1. Si(111) with each surface Si atom capped by one hydrogen atom, reaction Si-H* + SiH2(NEt2)2 → Si-SiH2(NEt2)* + HNEt2 (ligand exchange on a hydrogen-ended surface), calculated in a cell of 1.15 square nanometers: rev-vdW-DF2//r2SCAN+rVV10 (remark: not checked against measurements) adsorption energy before reaction (negative if bound) -0.60 eV, reaction energy (from the separated reactants to the separated products) 0.13 eV, reaction energy (from the separated reactants to the separated products, at the best site found) 0.07 eV, reaction energy (from the separated reactants to the adsorbed products, before desorption) -0.25 eV, desorption energy of the gaseous product 0.38 eV